DFT results

Compound & Symmetry & Theory & Heat of formation [eV atom⁻¹] \\
\hline
tetragonal CsNaMg$_{2}$P$_{2}$ & P4mm & DFT-HSE06 & -0.7 \\
CrCd3Te4 & P-43m & DFT-r2SCAN & -0.4 \\